First-principles data

HgP2 in Pna2_1, #33 | r²SCAN | lowest optical phonon at the zone centre (negative if imaginary): 41.54 cm⁻¹ | mean lattice thermal conductivity at 300 K: 1.877 W/(m K) | mean lattice thermal conductivity at 300 K with a single isotope of each element: 1.883 W/(m K)
InAl5PAs5 in Pmm2, #25 | r²SCAN | lowest optical phonon at the zone centre (negative if imaginary): 55.03 cm⁻¹ | mean lattice thermal conductivity at 300 K: 32.33 W/(m K) | mean lattice thermal conductivity at 300 K with a single isotope of each element: 32.37 W/(m K)
PbAg2S2 in P-3m1, #164, lattice fixed to that of BaAg2S2 | r²SCAN | lowest optical phonon at the zone centre (negative if imaginary): -64.88 cm⁻¹
Cu4Zn2Sn2Se7S in P1, #1, under 3 GPa | PET-MAD-S 1.6 (machine-learned potential) | lowest optical phonon at the zone centre (negative if imaginary): 38.99 cm⁻¹
HgTl2PbBr4 in C2/m, #12, -1.5% (010) biaxial strain | r²SCAN | lowest optical phonon at the zone centre (negative if imaginary): 18.51 cm⁻¹ | mean electronic relative permittivity: 5.335 | long-wavelength refractive index (mean over directions): 2.310
AgMgSbO4 in I-4 | MACE-MPA-0 (machine-learned potential) | lowest optical phonon at the zone centre (negative if imaginary): 46.90 cm⁻¹
W2N in P6_3/mmc, #194 | r²SCAN | lowest optical phonon at the zone centre (negative if imaginary): 43.62 cm⁻¹
YCoAl2 in Cmcm, #63 | HSE06 | lowest optical phonon at the zone centre (negative if imaginary): 114.7 cm⁻¹
CaIrN in P4_2/mmc, #131 | GGA-PBEsol | lowest optical phonon at the zone centre (negative if imaginary): 67.80 cm⁻¹
GaSbSeTe2 in C2/m, #12 | r2SCAN+D3(BJ) | lowest optical phonon at the zone centre (negative if imaginary): 20.33 cm⁻¹
In3AlS6 in Cm, #8, [100]–[010] shear strain: +3.6% | r2SCAN+D3(BJ) (remark: doubtful: the cells may differ in a second way, such as a distortion that only some of them made, so their differences needn't come from the stated change) | lowest optical phonon at the zone centre (negative if imaginary): 20.76 cm⁻¹
Ti6PdAs2 in P-62m, #189 | GGA-PBEsol | lowest optical phonon at the zone centre (negative if imaginary): 126.4 cm⁻¹ | resistivity from phonons at 300 K (in the basal plane): 108.7 μΩ cm | resistivity from phonons at 300 K (along c): 28.32 μΩ cm | electron-phonon coupling constant λ: 0.473 | electrons' mean free path at 300 K: 2.719 nm
Ge4S3Se in I4/mmm, #139 | PET-MAD-S 1.6 (machine-learned potential) | lowest optical phonon at the zone centre (negative if imaginary): -150.2 cm⁻¹
NiCu3In2 in P-3m1, #164 | GGA-PBEsol | lowest optical phonon at the zone centre (negative if imaginary): 77.09 cm⁻¹
MoO3-II, +4.5% (001) biaxial strain | r2SCAN+rVV10 | lowest optical phonon at the zone centre (negative if imaginary): 104.9 cm⁻¹
Ag2Cu3Al2 in C2/m, #12 | GGA-PBEsol | lowest optical phonon at the zone centre (negative if imaginary): 81.33 cm⁻¹